First-principles data

[DFT-r2SCAN] GaAlAs2 (P-4m2) with S on 3.12% of the As sites (6.8×10²⁰ cm⁻³), ordered alloy, periodic array of neutral dopants, at the undoped r2SCAN lattice (remark: the same calculation in HSE06 missed its lab check): change from spin-orbit coupling in the optical effective mass (undoped host with as many electrons in rigid bands) = 0.0 %
[DFT-r2SCAN] Ge (Fd-3m) with Be on 0.781% of the Ge sites (3.4×10²⁰ cm⁻³), periodic array of neutral dopants, at the undoped r2SCAN lattice, conduction band edge taken at L (remark: the same calculation in HSE06 missed its lab check): change from spin-orbit coupling in the optical effective mass (undoped host with as many holes in rigid bands) = 14 %
[DFT-r2SCAN] Si3Ge:Tl (P-4m2, [Tl] = 7.5×10²⁰ cm⁻³, 2.08% of Si sites), ordered alloy host, neutral dopants in a periodic supercell, site with 2 Si and 2 Ge neighbors, lattice fixed at undoped r2SCAN values, C2v site (remark: the same calculation in HSE06 missed its lab check; another form is close in energy, and other methods may prefer it): change from spin-orbit coupling in the optical effective mass (undoped host with as many holes in rigid bands) = 5 %
[DFT-r2SCAN] crystalline ZnTe (F-43m) containing 6.25 Al_Zn impurities per hundred Zn sites (1.1×10²¹ cm⁻³), periodic impurities in the neutral charge state, lattice vectors from r2SCAN+rVV10 before doping (remark: the same calculation in HSE06 missed its lab check): change from spin-orbit coupling in the optical effective mass (undoped host with as many electrons in rigid bands) = 1 %
[DFT-r2SCAN] Mo_Mg-doped MgZnO2 (Pmc21) at 6.25% site fraction, 1.3×10²¹ Mo/cm³, ordered alloy, periodic array of neutral dopants, at the undoped r2SCAN lattice, site symmetry 1 (remark: the same calculation in HSE06 missed its lab check; another form is close in energy, and other methods may prefer it): change from spin-orbit coupling in the optical effective mass (undoped host with as many electrons in rigid bands) = 0.0 %
[DFT-r2SCAN] crystalline AlAs (F-43m) containing 6.25 Zn_Al impurities per hundred Al sites (1.4×10²¹ cm⁻³), periodic arrangement of neutral dopant atoms, cell size and shape as in the undoped r2SCAN bulk (remark: the same calculation in HSE06 missed its lab check): change from spin-orbit coupling in the optical effective mass (undoped host with as many holes in rigid bands) = 22 %
[r²SCAN on r²SCAN+rVV10 geometries] 2H-MoSe2 (P63/mmc) substitutionally doped with antimony to 3.2×10²⁰ cm⁻³ (1% of the selenium sites), undoped r2SCAN+rVV10 cell shape and volume, layered bulk with periodically placed neutral dopants (remark: the same calculation in HSE06 missed its lab check): change from spin-orbit coupling in the optical effective mass (undoped host with as many holes in rigid bands) = -1 %
[DFT-r2SCAN] F_O-doped MgZnO2 (Pmc21) at 6.25% site fraction, 2.6×10²¹ F/cm³, ordered alloy, periodic array of neutral dopants, site beside 2 Mg and 2 Zn, at the undoped r2SCAN lattice, site symmetry m (remark: the same calculation in HSE06 missed its lab check; another form is close in energy, and other methods may prefer it): change from spin-orbit coupling in the optical effective mass (undoped host with as many electrons in rigid bands) = 0.0 %
[DFT-r2SCAN] InN (hexagonal, P63mc) with 6.25% C occupancy on the In site (2.0×10²¹ cm⁻³), periodic array of neutral dopants, at the undoped r2SCAN lattice, site symmetry m (remark: the same calculation in HSE06 missed its lab check; the host is distorted throughout the cell): change from spin-orbit coupling in the optical effective mass (undoped host with as many electrons in rigid bands) = 0.0 %
[r²SCAN on r²SCAN+rVV10 geometries] 2H-MoTe2 (P63/mmc) substitutionally doped with niobium to 5.4×10²⁰ cm⁻³ (4.17% of the molybdenum sites), undoped r2SCAN+rVV10 cell shape and volume, layered bulk with periodically placed neutral dopants (remark: the same calculation in HSE06 missed its lab check): change from spin-orbit coupling in the optical effective mass (undoped host with as many holes in rigid bands) = -1 %
[DFT-r2SCAN] Be-substituted GaSb (F-43m, 1.56% Be occupancy on the Ga site, 2.7×10²⁰ cm⁻³), periodic impurities in the neutral charge state, lattice vectors from r2SCAN+rVV10 before doping (remark: the same calculation in HSE06 missed its lab check): change from spin-orbit coupling in the optical effective mass (undoped host with as many holes in rigid bands) = 24 %